Calculated properties

[HSE06 on r2SCAN geometries] amorphous In-Ga mixed oxide with a molar In-to-Ga ratio of 1:5, O atom (bonded to 3 Ga; 3.89 Å from the defect) at interstitial H (charge -1; as H on metal; nearest metals Ga at 1.6 Å, Ga at 2.9 Å, In at 3.4 Å, In at 3.4 Å and Ga at 3.5 Å) (remark: such values missed their lab check; a learned potential made the glass; usually not the lowest form at this charge): ¹⁷O NMR quadrupolar coupling parameter C_Q = 5.48 MHz
[r²SCAN] non-crystalline In–Ga–Zn oxide with [In]:[Ga]:[Zn] = 5:1:3, O atom (bonded to 2 Ga and 1 Zn at 1.89 to 2.03 Å), melt-quench model no. 5, without defects (remark: such values missed their lab check; a learned potential made the glass): ¹⁷O NMR quadrupolar coupling parameter C_Q = 3.38 MHz, quadrupolar asymmetry = 0.55
[HSE06 on r2SCAN geometries] amorphous Ga-Zn mixed oxide with a molar Ga-to-Zn ratio of 5:1, O atom (neighbours Ga at 1.82 Å (which has 4 O), Ga at 1.90 Å (3 O), Zn at 1.98 Å (4 O); 2.97 Å from the defect) at an O vacancy with one H 2.1 Å away (charge -1; as H on metal; the missing O was bonded to 3 Ga; the metals nearest to the vacant site are Ga at 1.5 Å, Ga at 1.6 Å, Ga at 2.1 Å, Ga at 3.2 Å and Zn at 3.3 Å) (remark: such values missed their lab check; a learned potential made the glass; metals trap two of the electrons): ¹⁷O NMR quadrupolar coupling parameter C_Q = 5.39 MHz, quadrupolar asymmetry = 0.34
[HSE06 on r2SCAN geometries] amorphous In-Ga oxide (In:Ga = 2:1), O atom (bonded to 2 In and 2 Ga at 1.85 to 2.64 Å), defect-free, quenched sample 7 (remark: such values missed their lab check; a learned potential made the glass): ¹⁷O NMR quadrupolar coupling parameter C_Q = 3.72 MHz